At the r2SCAN level, SrNiZn11 intermetallic (C2/m, monoclinic) shows a width of hyperbolic range of 0.00 eV and a mean interband ε2 from 800 to 2500 nm of 54.

According to r2SCAN, TaRu3 intermetallic (R-3m, rhombohedral) has a width of hyperbolic range of 0.00 eV and a mean interband ε2 from 800 to 2500 nm of 77.